We ran DFT-HSE06 on a (110)-oriented surface of TaPd [P4/mmm] (thickness t = 5.9 Å) and found that its theoretical band gap is 0.00 eV. When a (100)-oriented surface of Hf2B3 [Cmcm] (thickness t = 3.4 Å) is calculated with DFT-PBEsol, the density of states within about 0.2 eV of the Fermi level is 0.540 states/eV per atom. We ran PBEsol+DMFT on As_Ge in ZrNiGe [P4/nmm] (1 of 8 replaced) and found that its largest lasting moment of a d shell in the paramagnet is 0.115 μB and its largest instantaneous moment of a d shell is 1.001 μB. We ran mBEEF on the (11-20) surface of Li4BaAs2 [R-3m] (11.1 Å film) and found that its theoretical smallest direct gap is 1.509 eV. We ran DFT-r2SCAN on a (0001) slab of Ir4Co (parent-cubic {111} orientation, thickness of about 11 Å, with replacement of the outermost iridium by rhodium) and found that its work function is 5.12 eV. When the (101) surface of LaNi4Ge2 [I4/mcm] (7.8 Å film) is calculated with DFT-PBEsol, the theoretical band gap is 0.00 eV. When Ti3Ir2Ge3 [P-62m] is calculated with SOGGA, the density of states within about 0.2 eV of the Fermi level is 0.725 states/eV per atom. We ran DFT-PBEsol on Hf substituting for Sc in Heusler ScCu2Ga [Fm-3m] (1 in 8) and found that its density of states within about 0.4 eV of the Fermi level is 0.317 states/eV per atom. When Zn_Ga (4-fold site) in Ba2CuGa3Ge4 [C222] (1 of 9 replaced) is calculated with SG4 (remark: doubtful: it includes the strain energy of another functional's geometry), the substitution energy is -0.05 eV. We ran SG4 on Pb substituting for Sn in BeCu2SnSe4 [I-4] (1 in 4) and found that its substitution energy is 0.74 eV. When neutral Vac_Ru in YRuIn5 [P4/mmm] (28-atom supercell, elemental reference states) is calculated with PET-OMat-S (machine-learned potential), the formation energy is 0.44 eV. When Sc5RuAl4 [P4/mmm] is calculated with DFT (LDA), the density of states within about 0.2 eV of the Fermi level is 0.397 states/eV per atom. When SrCaMgAsSb [Cmc21] is calculated with DFT-HSE06, the lattice constant a is 4.502 Å, the lattice constant b is 17.15 Å, the lattice constant c is 7.677 Å, the density is 3.908 g/cm³, the mean distance to the nearest neighbour is 2.865 Å and the shortest distance between two atoms is 2.655 Å. When Be4Sn4P4BiSb3 [P1] is calculated with MACE-MPA-0 (machine-learned potential), the volume is 24.0 Å³ per atom. When a (110)-oriented surface of La2YNi [P4mm] (thickness t = 4.9 Å) is calculated with DFT-PBEsol, the surface energy is 0.81 J/m². When Ba4Sn3Ge9 [Cm] is calculated with DFT-PBEsol, the formation energy is -0.41 eV per atom. When Ni5Al [P-62m] is calculated with EAM (force field), the volume is 10.9 Å³ per atom. We ran DFT-HSE06 on a (100)-oriented surface of orthorhombic beryllium silicon nitride (thickness t = 10.0 Å) and found that its theoretical smallest direct gap is 3.862 eV. When the (001) surface of SrP2 [P21/c] (5.9 Å film) is calculated with DFT-r2SCAN, the ionization energy is 3.79 eV. We ran DFT-r2SCAN on Fe2Ni12AlGa [I4/mmm] and found that its magnetic moment is 0.77 μB per atom. When S substituting for Se (next to 1 Mo and 2 Ti) in a sheet of Ti2ZrMoSe8 (1 in 16) is calculated with DFT-r2SCAN, the lattice constant a is 6.206 Å, the lattice constant b is 7.184 Å, the height between the outermost atoms is 3.175 Å, the mean distance from the doped site to its 3 nearest neighbours is 2.426 Å and the change in area per atom is -0.532 %. When a nanosheet of In2TeSe [P-3m1] (1 monolayer) is calculated with HSE12s, the theoretical smallest direct gap is 1.926 eV. When a (001)-oriented surface of Rh5CuAl6 [Immm] (thickness t = 12.8 Å) is calculated with DFT-HSE06, the density of states within about 0.2 eV of the Fermi level is 0.280 states/eV per atom. We ran DFT-PBEsol on a (110)-oriented surface of Nb2WMo [Fm-3m] (thickness t = 6.8 Å) and found that its surface energy is 3.03 J/m². We ran DFT-HSE06 on a (110)-oriented surface of WMo2Co2 [I4mm] (thickness t = 4.4 Å) (remark: doubtful) and found that its work function is 4.84 eV. When Ca6SeS5 [C2/m] is calculated with PET-OMat-S (machine-learned potential), the formation energy is -2.13 eV per atom. When a (11-20)-oriented surface of InMnVF6 [P312] (thickness t = 8.2 Å) is calculated with PBEsol+U, the ionization energy is 5.37 eV. We ran MACE-MPA-0 (machine-learned potential) on In2AlNAs2 [I-4m2] (remark: without LO-TO splitting) and found that its highest zone-center phonon is 407 cm⁻¹. When a (110)-oriented surface of Nb6CP2 [C2/m] (thickness t = 12.7 Å) is calculated with r2SCAN+SOC, the density of states within about 0.2 eV of the Fermi level is 0.599 states/eV per atom. We ran SCAN+rVV10 on C_N in Zr2InN [P63/mmc] (1 of 8 replaced) and found that its density of states within about 0.4 eV of the Fermi level is 0.388 states/eV per atom. We ran DFT-HSE06 on a nanosheet of bismuth telluride and found that its theoretical widest gap near the Fermi level is 1.529 eV and its theoretical gap between filled and empty levels is 1.529 eV. When neutral Vac_H in Y2SSeH2 [P-3m1] (54-atom supercell, elemental reference states) is calculated with DFT-r2SCAN, the formation energy is 1.05 eV.